Within HSE03+SOC, Ti₃ZrHf₂N₆ [C2/m, #12] (-0.8% uniaxial strain along [100]) is found to have a theoretical band gap of 0.0 eV.

Au₂BaGeTe₄ [I222, #23] was studied in DFT-HSE06, where its lowest optical phonon at the zone centre (negative if imaginary) equals 19.20 cm⁻¹.

Within DFT-HSE06, Ge₂S₂SeTe [P3m1, #156] is found to have a density of states within about 0.2 eV of the Fermi level of 0.365 states/eV per atom.

Within SCAN, Ru₂Ta₂CN₃ [Pmm2, #25] (remark: doubtful: it includes the strain energy of another functional's geometry) is found to have a formation energy of -0.3 eV per atom.

Within DFT-r2SCAN, AlZnCa [P4/nmm, #129] is found to have a volume of 23 Å³ per atom.

Within DFT-PBEsol, NiPdIn₂ [P4/mmm, #123] (on the lattice of Mg2PdNi) is found to have a density of states within about 0.2 eV of the Fermi level of 0.389 states/eV per atom, a mean Fermi velocity of 8.037 10⁵ m/s and a largest spin moment on one atom of 0.000 μB.

Within HSE06+D3(BJ), SnCu₂Cl₆ [R3, #146] is found to have a theoretical band gap of 2.4 eV.

Ca8N2P2TeSe [Amm2] was studied in DFT-PBEsol, where its electron effective mass equals 0.33 electron masses.

Within PBEsol+D3, Zn₃BeTe₂S₂ [C2, #5] (remark: doubtful: it includes the strain energy of another functional's geometry) is found to have an energy of mixing from BeZn3Te4 and BeZn3S4 in the I-42m structure of 38.23 meV/atom.

In₂CuAg [Amm2, #38] was studied in DFT-PBEsol, where its lowest optical phonon at the zone centre (negative if imaginary) equals 64.33 cm⁻¹.

Within DFT-r2SCAN, Fe2Ga2Ge [C2/m] (remark: not the ground state) is found to have a magnetic moment of 0.9 μB per atom.

AlCs₂Br₅ [P4/mmm, #123] was studied in DFT-HSE06, where its density equals 3.608 g/cm³, its mean distance to the nearest neighbour equals 2.830 Å, its lattice constant a equals 7.758 Å, its lattice constant c equals 5.294 Å and its mean distance from the Br site to its first shell of neighbours equals 2.528 Å.

PF₃ [Ama2, #40] (at 0.5 GPa) was studied in rVV10, where its lowest optical phonon at the zone centre (negative if imaginary) equals 54.18 cm⁻¹.

M'-YTaO4 [P2/c] (+4.5% shear strain between [010] and [100]) was studied in DFT-PBEsol, where its lowest optical phonon at the zone centre (negative if imaginary) equals 116.9 cm⁻¹.

Ga₂PdLaSi [I4mm, #107] was studied in DFT-HSE06, where its density of states within about 0.2 eV of the Fermi level equals 0.243 states/eV per atom, its shear modulus (Hill average) equals 48.65 GPa, its Young's modulus (Hill average) equals 124.8 GPa, its elastic constant C11 equals 144.5 GPa, its elastic constant C12 equals 65.55 GPa and its elastic constant C13 equals 73.06 GPa.

HfAu₂Cs₂Se₃S [P1, #1] was studied in rev-vdW-DF2, where its volume equals 30 Å³ per atom.

Within PBEsol+D3(BJ), Sn₂Cu₅Au [I4/mmm, #139] is found to have a formation energy of 0.0 eV per atom.

Within DFT-HSE06, Al₃MoTi₄ [I4/mmm, #139] is found to have a density of states within about 0.2 eV of the Fermi level of 0.574 states/eV per atom.

NaLiCl₂ [I-42d, #122] was studied in SevenNet-l3i5+D3(BJ) (machine-learned potential), where its shear modulus (Hill average) equals 4.71 GPa, its Young's modulus (Hill average) equals 13.19 GPa, its elastic constant C11 equals 32.27 GPa, its elastic constant C12 equals 22.84 GPa, its elastic constant C13 equals 22.40 GPa and its elastic constant C33 equals 20.84 GPa.

Ta₄Ti₄SeS₃ [I4mm, #107] was studied in r2SCAN+D3(BJ), where its density equals 8.892 g/cm³, its mean distance to the nearest neighbour equals 2.533 Å, its lattice constant a equals 4.668 Å, its lattice constant c equals 18.69 Å, its mean distance from Se to its 5 nearest neighbours equals 2.605 Å and its mean distance from S to its 5 nearest neighbours equals 2.495 Å.

Within DFT-PBEsol, Sr₃Na₃AsSb₂ [P-62m, #189] (at 1.5 GPa) is found to have a lowest optical phonon at the zone centre (negative if imaginary) of 88.53 cm⁻¹.

Within DFT-PBEsol, HfSiS₄ [I4₁/amd, #141] is found to have a volume of 20 Å³ per atom.

Within DFT-PBEsol, zincblende SnGe (at 1 GPa) is found to have a density of states within about 0.2 eV of the Fermi level of 0.039 states/eV per atom.

LiScNiGe [F-43m] was studied in PBEsol+DMFT, where its largest lasting moment of a d shell in the paramagnet equals 0.018 μB and its largest instantaneous moment of a d shell equals 0.988 μB.

Within TASK, Rb₂H₂S [C2/c, #15] is found to have an electron effective mass of 0.65 electron masses.

GaSc₂C [R3m, #160] was studied in PET-MAD-S 1.6 (machine-learned potential), where its formation energy equals -0.6 eV per atom.

Within DFT-r2SCAN, CoB2O4 [C2/c] (remark: not the ground state) is found to have a formation energy of -2.1 eV per atom.

Sc₄PS₄ [I4/m, #87] was studied in DFT-r2SCAN, where its phonon-limited resistivity at 300 K equals 34 μΩ cm.

FeTi₃ [Immm, #71] was studied in r2SCAN+rVV10, where its density of states within about 0.2 eV of the Fermi level equals 0.962 states/eV per atom and its mean Fermi velocity equals 2.420 10⁵ m/s.

AuMoFr₂I₆ [Fm-3m, #225] was studied in DFT-PBEsol, where its formation energy equals -0.8 eV per atom.

Within DFT-PBEsol, Co2AlNi2 [C2/m] is found to have a formation energy of -0.2 eV per atom.

Within DFT-PBEsol, V₃ZrB₈ [P6/mmm, #191] is found to have a phonon-limited resistivity at 300 K of 10 μΩ cm.